Calculated properties

Within RPBE//rev-vdW-DF2, the reaction HCOOH* → HCO* + OH* on Ru(0001) precovered with 1.3 hfac per nm² (1.59 nm² cell, hfac: hexafluoroacetylacetonate) (remark: the clean surface's cell may differ in width) is found to have an energy of the transition state less that on the clean surface, both relative to the gas of 0.03 eV.
the conversion of adsorbed HCOOH to adsorbed COOH plus adsorbed hydrogen on Rh(211) covered beforehand by 1.7 hfac per nm² (1.78 nm² cell, hfac: hexafluoroacetylacetonate) was studied in RPBE//rev-vdW-DF2 (remark: the layer has a lower arrangement that the search missed; the search may have missed a lower arrangement of the layer; the saddle is mainly another motion than the bond's breaking; the clean surface's cell may differ in width), where its energy of the transition state less that on the clean surface, both relative to the gas equals 0.45 eV.
Within optB88-vdW//rev-vdW-DF2, the reaction SiHCl3* → SiCl3* + H* on Si-terminated NiSi2(111) precovered with 8.7 Cl per nm² (1.15 nm² cell) (remark: the same calculation in rev-vdW-DF2 missed its lab check on clean surfaces' barriers; the barrier may be too high, as the path starts above the reactants' lowest state; the surface itself rearranges; the layer rearranges into a higher form than its reference, and a lower one may exist; it binds differently on the clean surface) is found to have an energy of the transition state less that on the clean surface, both relative to the gas of 2.18 eV.
the reaction Ir(CH2CHCHCH2)(Cp)* → Ir(cyclo[CCHCHCHCH])(CH2CHCHCH2)* + H* on Ir(111) precovered with 1.9 (Cp) per nm² (1.61 nm² cell) was studied in rev-vdW-DF2 (remark: this method missed its lab check on clean surfaces' barriers; the layer has a lower arrangement that the search missed; it binds differently on the clean surface), where its energy of the transition state less that on the clean surface, both relative to the gas equals 0.03 eV.
the reaction MoCp(CO)2(NO)* → MoCp(CO)(NO)* + CO* on Mo(110) precovered with 9.1 CO per nm² (1.75 nm² cell) was studied in optB88-vdW//rev-vdW-DF2 (remark: the same calculation in rev-vdW-DF2 missed its lab check on clean surfaces' barriers; the barrier may be too high, as the path starts above the reactants' lowest state), where its energy of the transition state less that on the clean surface, both relative to the gas equals 2.09 eV.
the dissociation of adsorbed AlH(CH3)2 into adsorbed AlH(CH3) and CH3 on the Al/Rh-terminated RhAl(110) surface bearing 11.9 F atoms per nm² (1.01 nm² cell) was studied in optB88-vdW//rev-vdW-DF2 (remark: the same calculation in rev-vdW-DF2 missed its lab check on clean surfaces' barriers; the layer has a lower arrangement that the search missed; the surface itself rearranges; may include a further rebuilding of the surface; it binds differently on the clean surface; the clean surface's value is doubtful), where its energy of the transition state less that on the clean surface, both relative to the gas equals -0.71 eV.
the elementary step SiH3CH3* → SiH2CH3* + H* on the Si-terminated (110) surface of Mo3Si at a preadsorbed Si coverage of 8.9 nm⁻² (1.35 nm² cell) was studied in rev-vdW-DF2 (remark: this method missed its lab check on clean surfaces' barriers; the barrier may be too low, as DFT didn't follow the whole path; it binds differently on the clean surface), where its energy of the transition state less that on the clean surface, both relative to the gas equals 1.08 eV.
NH3* dissociation into NH2* and H* on Si-terminated NbSi2(10-12) with 5.9 preadsorbed N atoms per nm² (1.53 nm² cell) was studied in rev-vdW-DF2 (remark: this method missed its lab check on clean surfaces' barriers; the layer has a lower arrangement that the search missed; the surface itself rearranges; counts from the reactant's rearranged layer; the top may be too high, as its layer is in a higher form than the reactant's), where its energy of the transition state less that on the clean surface, both relative to the gas equals -0.07 eV.
the reaction SiH2Cl2* → SiH2Cl* + Cl* on Si-terminated PtSi(011) (axes b < a < c) precovered with 15.8 Si per nm² (1.58 nm² cell) was studied in optB88-vdW//rev-vdW-DF2 (remark: the same calculation in rev-vdW-DF2 missed its lab check on clean surfaces' barriers; the search may have missed a lower arrangement of the layer; it binds differently on the clean surface), where its energy of the transition state less that on the clean surface, both relative to the gas equals -0.02 eV.
adsorbed H2 reacting with adsorbed Cl to give adsorbed HCl plus adsorbed H on the Al/Sc-terminated (111) surface of Al3Sc precovered with 8.6 Cl per nm² (1.16 nm² cell) was studied in optB88-vdW//rev-vdW-DF2 (remark: the same calculation in rev-vdW-DF2 missed its lab check on clean surfaces' barriers; it binds differently on the clean surface), where its energy of the transition state less that on the clean surface, both relative to the gas equals 0.69 eV.
the reaction Ti(N(CH3)2)2Cl2* → Ti(N(CH3)2)2Cl* + Cl* on Al-terminated Al3Ti(110) precovered with 7.1 CH3 per nm² (1.4 nm² cell) was studied in r²SCAN+rVV10//rev-vdW-DF2 (remark: the same calculation in rev-vdW-DF2 missed its lab check on clean surfaces' barriers; the layer has a lower arrangement that the search missed; the layer rearranges into a higher form than its reference, and a lower one may exist; the search may have missed a lower arrangement of the layer; the layer is metastable; only an estimate, as no saddle converged; it binds differently on the clean surface), where its energy of the transition state less that on the clean surface, both relative to the gas equals 1.91 eV.
Within rev-vdW-DF2, the reaction Ti(N(CH3)2)4* → Ti(CH3NCH2)(N(CH3)2)3* + H* on Si-terminated C54-TiSi2(111) precovered with 8.8 Cl per nm² (1.82 nm² cell) (remark: this method missed its lab check on clean surfaces' barriers; the layer has a lower arrangement that the search missed; the surface itself rearranges; the layer rearranges into a higher form than its reference, and a lower one may exist; may include a further rebuilding of the surface; the clean surface was searched harder than the layer; it binds differently on the clean surface) is found to have an energy of the transition state less that on the clean surface, both relative to the gas of 1.46 eV.
Within r²SCAN+rVV10//rev-vdW-DF2, the elementary step Si3H8* → SiH3SiH2SiH2* + H* on RuSi(110) (CsCl structure, Ru/Si termination) precovered with 12.3 O nm⁻² (0.97 nm² cell) (remark: the same calculation in rev-vdW-DF2 missed its lab check on clean surfaces' barriers; the layer has a lower arrangement that the search missed; the surface itself rearranges; counts from the reactant's rearranged layer; the search may have missed a lower arrangement of the layer; may include a further rebuilding of the surface; the clean surface was searched harder than the layer; it binds differently on the clean surface) is found to have an energy of the transition state less that on the clean surface, both relative to the gas of 3.55 eV.
the reaction WOF4* → WOF3* + F* on Si-terminated tetragonal WSi2(112) precovered with 14.5 Si per nm² (1.24 nm² cell) was studied in RPBE//rev-vdW-DF2 (remark: the search may have missed a lower arrangement of the layer; the clean surface's value is doubtful; it binds differently on the clean surface), where its energy of the transition state less that on the clean surface, both relative to the gas equals 0.05 eV.
the reaction IrF6* → IrF5* + F* on Al/Ir-terminated IrAl(110) precovered with 3.9 Al per nm² (1.02 nm² cell) was studied in RPBE//rev-vdW-DF2 (remark: only an estimate, as no saddle converged; the clean surface's value is doubtful; the top lies below the separated reactants or products), where its energy of the transition state less that on the clean surface, both relative to the gas equals -4.27 eV.
Within RPBE//rev-vdW-DF2, the surface step TaF5* + H* → TaF4* + HF* on the Al-terminated Al3Ta(110) surface carrying 17.2 preadsorbed H per nm² (1.4 nm² cell) (remark: the barrier may be too high, as the path starts above the reactants' lowest state; the surface itself rearranges; the layer rearranges into a higher form than its reference, and a lower one may exist; the search may have missed a lower arrangement of the layer; may include a further rebuilding of the surface; only an estimate, as no saddle converged; it binds differently on the clean surface) is found to have an energy of the transition state less that on the clean surface, both relative to the gas of 2.84 eV.
SiH3N(CH3)2* scission to SiH2N(CH3)2* + H* on Si-terminated IrSi (011) (axis convention b < a < c) precovered by 7.6 Si nm⁻² (1.57 nm² cell) was studied in optB88-vdW//rev-vdW-DF2 (remark: the same calculation in rev-vdW-DF2 missed its lab check on clean surfaces' barriers; the clean surface's value is doubtful), where its energy of the transition state less that on the clean surface, both relative to the gas equals 0.74 eV.
the reaction NiCp(NO)* → Ni(Cp)* + NO* on Ni/Si-terminated NiSi(111) precovered with 1.9 (Cp) per nm² (1.54 nm² cell) was studied in rev-vdW-DF2 (remark: this method missed its lab check on clean surfaces' barriers; the clean surface's cell may differ in width), where its energy of the transition state less that on the clean surface, both relative to the gas equals 0.33 eV.
Within r²SCAN+rVV10//rev-vdW-DF2, SiH3Cl* → SiH2Cl* + H*, Co/Si-terminated CoSi(100), 3.2 Me-amd nm⁻² precoverage (1.56 nm² cell, Me-amd: N,N'-dimethylacetamidinate) (remark: the same calculation in rev-vdW-DF2 missed its lab check on clean surfaces' barriers; the layer has a lower arrangement that the search missed; the surface itself rearranges; the layer rearranges into a higher form than its reference, and a lower one may exist; the slab's lower magnetic state isn't used; the clean surface's cell may differ in width) is found to have an energy of the transition state less that on the clean surface, both relative to the gas of 0.87 eV.
Within rev-vdW-DF2, the reaction MoI4* + Si* → MoI3* + SiI* on Si-terminated tetragonal MoSi2(112) precovered with 16.9 Si per nm² (1.24 nm² cell) (remark: this method missed its lab check on clean surfaces' barriers; the layer has a lower arrangement that the search missed; the barrier may be too high, as the path starts above the reactants' lowest state; the surface itself rearranges; the layer rearranges into a lower form than its reference; the clean surface's value is doubtful) is found to have an energy of the transition state less that on the clean surface, both relative to the gas of 0.26 eV.
Within RPBE//rev-vdW-DF2, Ni(CO)4* → Ni(CO)3* + CO* on the Al/Ni-terminated NiAl(110) surface with 12.8 preadsorbed Al atoms/nm² (0.94 nm² cell) (remark: the saddle has no imaginary mode on a rigid slab; the surface itself rearranges; the clean surface was searched harder than the layer; the clean surface's value is doubtful) is found to have an energy of the transition state less that on the clean surface, both relative to the gas of 2.07 eV.
Within optB88-vdW//rev-vdW-DF2, the Si3H8* → SiH3SiHSiH3* + H* step on Ni-terminated δ-Ni2Si(100), indexed with b < a < c, at an Si precoverage of 13.4 nm⁻² (1.05 nm² cell) (remark: the same calculation in rev-vdW-DF2 missed its lab check on clean surfaces' barriers; it binds differently on the clean surface) is found to have an energy of the transition state less that on the clean surface, both relative to the gas of 2.60 eV.